Calculated properties

With DFT (PBEsol), we obtain for a single Co atom adsorbed on Ir(110) a nearest-neighbor Ir distance at the saddle point of the minimum-barrier hop of 2.33 angstrom, a height h at the TS of the most favorable hop, above the top atom of the clean surface of 1.15 angstrom, a QTAIM (Bader) charge at the saddle point of the lowest-barrier hop of 0.39 e and an abs(ms) of the adatom from Hirshfeld partitioning, saddle point of the lowest-barrier hop of 2.02 Bohr magnetons.